First-principles data

Calculations on AlB2-type zirconium diboride with WC yield a density of states within about 0.2 eV of the Fermi level of 0.109 states/eV per atom. Calculations on ZrRhNiCu (space group No. 47) (uniaxial [001] strain of +3%) with WC yield a density of states within about 0.2 eV of the Fermi level of 0.226 states/eV per atom and a mean Fermi velocity of 3.644 10⁵ m/s. With r2SCAN+rVV10, we obtain for Hf2ZrN (space group Cmmm) a density of states within about 0.2 eV of the Fermi level of 0.418 states/eV per atom and a mean Fermi velocity of 4.292 10⁵ m/s. Calculations on CaPtGa (space group No. 194) with PBEsol yield a density of states within about 0.2 eV of the Fermi level of 0.621 states/eV per atom, a Drude plasma energy (mean over directions) of 6.181 eV, a Drude plasma energy (in the basal plane) of 6.604 eV, a Drude plasma energy (along c) of 5.233 eV, a resistivity times mean free path, ρλ (mean over directions) of 9.589 10⁻¹⁶ Ω m² and a resistivity times mean free path, ρλ (in the basal plane) of 8.388 10⁻¹⁶ Ω m². With AM05, we obtain for Zn3In2Te2 (space group No. 166) (fixed Ni3In2Te2 cell) (remark: doubtful) a density of states within about 0.2 eV of the Fermi level of 0.381 states/eV per atom. Calculations on MgScSe2 (space group No. 123) with r2SCAN yield a density of states within about 0.2 eV of the Fermi level of 0.406 states/eV per atom, a mean Fermi velocity of 5.777 10⁵ m/s, a Drude plasma energy (mean over directions) of 4.383 eV, a Drude plasma energy (in the basal plane) of 4.569 eV, a Drude plasma energy (along c) of 3.986 eV and a resistivity times mean free path, ρλ (mean over directions) of 15.78 10⁻¹⁶ Ω m². Calculations on Hf3VC4 (space group No. 221) with HSEsol yield a density of states within about 0.2 eV of the Fermi level of 0.183 states/eV per atom. Calculations on ZrRuRhGa (space group No. 216) (under +3.38% shear between [110] and [001]) with SCAN yield a density of states within about 0.2 eV of the Fermi level of 0.082 states/eV per atom. Calculations on La2PdCu (space group No. 38) with HSEsol yield a density of states within about 0.2 eV of the Fermi level of 0.770 states/eV per atom and a mean Fermi velocity of 3.792 10⁵ m/s. Calculations on TiGeSi (space group F222) with r2SCAN yield a density of states within about 0.2 eV of the Fermi level of 0.346 states/eV per atom, a Drude plasma energy (mean over directions) of 5.142 eV and a resistivity times mean free path, ρλ (mean over directions) of 12.99 10⁻¹⁶ Ω m². With PBEsol, we obtain for Ni2CuIn (space group No. 123) a density of states within about 0.2 eV of the Fermi level of 0.346 states/eV per atom, a shear modulus (Hill average) of 71.58 GPa, a Young's modulus (Hill average) of 187.8 GPa, a Drude plasma energy (mean over directions) of 4.392 eV, a Drude plasma energy (in the basal plane) of 3.799 eV and a Drude plasma energy (along c) of 5.386 eV. Calculations on Ca2AgAl7 (space group No. 99) with SG4 yield a density of states within about 0.2 eV of the Fermi level of 0.227 states/eV per atom.